DFT results

1. demicheleite-(Br) (BiSBr), uniaxial strain ∥ [010]: +2.4%: r2SCAN+rVV10 harmonic average of the effective mass of holes over crystal directions 1.076 m_e, E_strained − E_unstrained 2.480 meV per atom, axial stress under uniaxial loading (tensile positive) 1.181 GPa
2. YLiS2O8 (Amm2): DFT-LDA harmonic average of the effective mass of holes over crystal directions 2.485 m_e